amorphous InGaZnO4, Zn atom (bonded to 4 O; 3.98 Å from the defect) at an O vacancy holding one H (charge +1; as H on metal; the missing O was bonded to 1 In, 1 Ga and 2 Zn; nearest metals Ga at 2.0 Å, Zn at 2.2 Å, Zn at 2.4 Å, In at 3.0 Å and Ga at 3.1 Å) by LAK on r²SCAN geometries (remark: such values missed their lab check; a learned potential made the glass) -> ⁶⁷Zn NQCC (C_Q) 16.6 MHz